[DFT-r2SCAN] ScTi₂PtN (space group I4/mcm): lightness (L*) = 77, a* = 3, CIE 1976 b* coordinate = 9, colour coordinate C* (CIELAB) = 10
[r2SCAN with spin–orbit coupling] Ag2CdSiO4 (space group I-4): VB spin splitting = 0.00 meV, conduction-band spin splitting Δ_c = 0.00 meV, conduction band spin splitting parameter α_c = 0.06 eV Å
[r2SCAN+U] Ba₂HoCu₃O₆ (space group P4/mmm) (remark: 4f levels left out): computed band gap = 0.9 eV
[DFT-r2SCAN] CaMg₉Ag₂ (space group I4₁/amd): imaginary part of the interband dielectric function at 3 eV = 4.9, imaginary part of the interband dielectric function at 5 eV = 1.4
[r2SCAN+rVV10] TlScSe₂ (space group P6₃/mmc): selenium electric field gradient (V_zz) = 2.82 ×10²¹ V/m², EFG asymmetry parameter η at the Se site = 0.00
[DFT-r2SCAN] MoRh₄Pt₄ (space group P1): Drude plasma energy ħΩ_p = 3.94 eV, root-mean-square Fermi velocity = 2.88 ×10⁵ m/s, ρ·λ = 10.0 ×10⁻¹⁶ Ω m², ω_p,min = 3.55 eV, ħω_p (max) = 4.19 eV, product of resistivity and electron mean free path along the most favourable axis = 9.12 ×10⁻¹⁶ Ω m²
[DFT-r2SCAN] Sc₂Pt₃Ge₂ (space group Pbam): Drude plasma energy ħΩ_p = 2.24 eV, root-mean-square Fermi velocity = 3.82 ×10⁵ m/s, ρ·λ = 39.1 ×10⁻¹⁶ Ω m², ω_p,min = 1.55 eV, ħω_p (max) = 2.73 eV, product of resistivity and electron mean free path along the most favourable axis = 26.2 ×10⁻¹⁶ Ω m²
[DFT-r2SCAN] CaZn₁₀In (space group Pmmm): calcium 3d density of states at the Fermi energy per eV per calcium atom = 0.63, zinc 3d density of states at the Fermi energy per eV per zinc atom = 0.007, indium 5s density of states at the Fermi energy per eV per indium atom = 0.13, indium 5p density of states at the Fermi energy per eV per indium atom = 0.33